{"formula": "clean (11-20)-oriented AlN surface", "case": "reaction B(C2H5)3(g) → B(C2H5)2* + C2H5* (dissociative adsorption; B(C2H5)2 goes to the N atom and C2H5 to the Al atom) at two bonded surface atoms (bare Al and bare N), lateral cell size 1.07 nm²", "xc": "RPBE//r2SCAN+rVV10", "remark": "r2SCAN+rVV10 missed its lab check on barriers", "activation energy E_a measured from the adsorbed state [eV]": 0.22, "E_TS relative to the separated reactants [eV]": -0.02, "ΔE‡_rev [eV]": 0.37}
{"formula": "Si(100)-(2×1), with one OH and one H on each dimer, and every OH on the same side of the row", "case": "etch step (*Si)2(*SiH)Si(OH) + HF(g) + HF(g) → (*Si)2(*SiH)SiF + HF(g) + H2O(g) (HF replacing OH, with a second HF as the proton's relay), 1.18 nm² cell", "xc": "RPBE//r2SCAN+rVV10", "remark": "r2SCAN+rVV10 missed its lab check on barriers; a barrierless path may exist; a higher saddle may lie on the way; the saddle covers only a later part of the step; the surface is metastable, as it has a lower form", "E_a from the adsorbed state [eV]": 0.78, "maximum energy climb along the path through desorption, from any state to a later one [eV]": 0.78}
{"formula": "α-cristobalite SiO2(101) with 4.9 single silanols per nm²", "case": "reaction Zr-O-H* + LaCp3 → Zr-O-La(C5H5)2* + CpH (next cycle's ligand exchange; following O-H* + ZrCl4 → O-ZrCl3* + HCl and then O-ZrCl3* + H2O → O-ZrCl2(OH)* + HCl and then O-ZrCl2(OH)* + H2O → O-ZrCl(OH)2* + HCl and then O-ZrCl(OH)2* + H2O → O-Zr(OH)3* + HCl; the grafted Zr is bonded to one O and one OH of the surface), 1.63 nm² cell", "xc": "r2SCAN+rVV10", "remark": "this method missed its lab check on barriers", "activation energy E_a measured from the adsorbed state [eV]": 0.68, "E_TS relative to the separated reactants [eV]": -0.85, "reverse activation energy relative to the adsorbed products [eV]": 0.57, "largest energy rise from any state to any later state along the reaction coordinate, including product desorption [eV]": 0.98}
{"formula": "amorphous Si3N4 with 4.3 NH2 and 4.3 NH per nm²", "case": "etch step (*N)2(*NH)SiF + HF(g) → (*N)(*NH)SiF2 + *NH (HF breaking the Si-N back bond (to *N), with a neighbouring group of the surface as the proton's relay), at the Si that starts bonded to F at 1.61, N at 1.70, N at 1.78 and N at 1.82 Å, whose 1.82 Å bond breaks, 1.16 nm² cell", "xc": "r2SCAN+rVV10", "remark": "this method missed its lab check on barriers; its edge-sharing tetrahedra may be unusually reactive; one patch of a glass that a learned potential made; one site of one small amorphous model; the surface is metastable, as it has a lower form", "activation barrier from an intermediate [eV]": 1.06, "barrier height relative to the separated reactants [eV]": 0.25, "ΔE‡_rev [eV]": 2.45}
{"formula": "H-terminated Ge(111) (one H per surface Ge atom)", "case": "etch step (*Ge)SiH2Cl + HCl(g) → *GeH + SiH2Cl2(g) (HCl breaking the last Si-Ge back bond), 1.25 nm² slab model", "xc": "rev-vdW-DF2//r2SCAN+rVV10", "remark": "r2SCAN+rVV10 missed its lab check on barriers", "E_a (from the adsorbed state) [eV]": 1.34, "barrier height relative to the separated reactants [eV]": 1.12, "reverse activation energy relative to the adsorbed products [eV]": 1.76}
{"formula": "bare GaAs(111)A-(2×2)", "case": "reaction AsH3(g) → AsH2* + H* (dissociative adsorption; AsH2 goes to the Ga atom and H to the As atom) at two bonded surface atoms (bare Ga and bare As), lateral cell area of 1.66 nm²", "xc": "ωB97M-V//r2SCAN+rVV10", "remark": "r2SCAN+rVV10 missed its lab check on barriers", "E_a from the adsorbed state [eV]": 1.37, "transition state energy with respect to the isolated reactants [eV]": 0.98, "backward reaction barrier [eV]": 1.45, "overall activation energy, largest rise from any state to a later one [eV]": 1.37}
{"formula": "bare RuAl(110)", "case": "etch step CH3F(g) → CH (on 2 Al and 2 Ru) + F (on 1 Al) + 2 H (each on 1 Al and 2 Ru) (CH3F breaking its C-F bond), 1.00 nm² cell", "xc": "rev-vdW-DF2//r2SCAN+rVV10", "remark": "not checked against measurements; its electronic state is in doubt; other bonds change too; r2SCAN+rVV10's magnetism here may be an artefact; the saddle may be that of another motion", "E_a from the adsorbed state [eV]": 0.51, "TS energy relative to separated reactants [eV]": 0.25, "backward reaction barrier [eV]": 2.77, "overall energy barrier (largest energy rise from any state to any later state) [eV]": 0.51}
{"formula": "InN(10-10) surface without adsorbates", "case": "reaction N2H4(g) → N2H3* + H* (dissociative adsorption; N2H3 goes to the In atom and H to the N atom) at two bonded surface atoms (bare In and bare N), lateral cell area of 1.61 nm²", "xc": "HSE06-D3(BJ)//r2SCAN+rVV10", "remark": "r2SCAN+rVV10 missed its lab check on barriers", "E_a from the adsorbed state [eV]": 0.64, "transition state energy with respect to the isolated reactants [eV]": -1.18, "backward reaction barrier [eV]": 1.63}
{"formula": "(110) ZnF2 surface", "case": "ligand transfer F* + SiHCl(CH3)2 → H* + SiFCl(CH3)2, which hands H to a top Zn atom (originally bonded to 5 F), A = 1.65 nm² per surface cell", "xc": "HSE06-D3(BJ)//r2SCAN+rVV10", "remark": "r2SCAN+rVV10 missed its lab check on barriers; a lower path may exist; the barrier may be largely the molecule's release from another site", "E_a from the adsorbed state [eV]": 1.35, "TS energy relative to separated reactants [eV]": 0.29, "reverse activation energy from the adsorbed products [eV]": 1.43}
{"formula": "β-ZrF4(100)", "case": "ligand transfer F* + In(CH3)3 → CH3* + InF(CH3)2, which hands CH3 to a top Zr atom (originally bonded to 6 F), 1.54 nm² cell", "xc": "rev-vdW-DF2//r2SCAN+rVV10", "remark": "r2SCAN+rVV10 missed its lab check on barriers; a lower path may exist", "E_a from the adsorbed state [eV]": 0.29, "TS energy relative to separated reactants [eV]": -0.56, "reverse activation energy from the adsorbed products [eV]": 0.09}
{"formula": "otherwise H-terminated Ge(110)", "case": "reaction Cl* + H* → HCl(g) (recombinative desorption) at two top atoms that face each other across a trough (Ge-Cl and Sn-H), lateral cell area of 1.36 nm²", "xc": "rev-vdW-DF2//r2SCAN+rVV10", "remark": "r2SCAN+rVV10 missed its lab check on barriers; no saddle was found", "E_a [eV]": 1.61}
{"formula": "clean AlAs(001)-c(4×4)β", "case": "reaction PH3(g) → PH2* + H* (dissociative adsorption) at the two atoms of one dimer (bare As and bare As), the dimer is the middle one of its block, 1.28 nm² cell", "xc": "HSE06-D3(BJ)//r2SCAN+rVV10", "remark": "r2SCAN+rVV10 missed its lab check on barriers", "activation energy E_a measured from the adsorbed state [eV]": 1.96, "E_TS relative to the separated reactants [eV]": 1.60, "overall activation energy (maximum energy increase from any state to any later state) [eV]": 1.96}
{"formula": "fluorinated hexagonal wurtzite (P6_3mc) ZnO(10-10) with 11.9 F/nm²", "case": "ligand transfer F* + BI3 → I* + BFI2, which hands I to a top Zn atom (originally bonded to 4 F and 1 O), A = 1.34 nm² per surface cell", "xc": "rev-vdW-DF2//r2SCAN+rVV10", "remark": "r2SCAN+rVV10 missed its lab check on barriers; a higher saddle may lie on the way; the surface is metastable, as it has a lower form", "E_a from the adsorbed state [eV]": 0.16, "TS energy relative to separated reactants [eV]": -1.00, "reverse activation energy from the adsorbed products [eV]": 0.25}
{"formula": "hydroxylated α-Al2O3(0001) (15.3 bridging OH nm⁻²)", "case": "reaction O-H* + O-Zr(OH)3* → (O)2Zr(OH)2* + H2O (condensation; following O-H* + ZrCl4 → O-ZrCl3* + HCl and then O-ZrCl3* + H2O → O-ZrCl2(OH)* + HCl and then O-ZrCl2(OH)* + H2O → O-ZrCl(OH)2* + HCl and then O-ZrCl(OH)2* + H2O → O-Zr(OH)3* + HCl; the grafted Zr is bonded to one O and two OH of the surface), lateral cell size 1.37 nm²", "xc": "r2SCAN+rVV10", "remark": "not checked against measurements", "E_a [eV]": 0.64, "reverse activation energy relative to the adsorbed products [eV]": 0.29, "largest energy rise from any state to any later state along the reaction coordinate, including product desorption [eV]": 1.45}
{"formula": "amorphous SiO_x (x = 1.5) in a supercell of composition Si44O66", "case": "reaction Si-Si + HCl → Si-Cl + H-Si of one molecule with one Si-Si bond, at the bond with the lowest TS energy found", "xc": "r2SCAN on r2SCAN+rVV10 geometries", "remark": "barely checked against measurements; the glass is a bond-switching model; probably about 0.2 eV too low, to judge by coupled cluster on molecules", "E_act with respect to the molecule's most favorable state next to the bond [eV]": 1.13}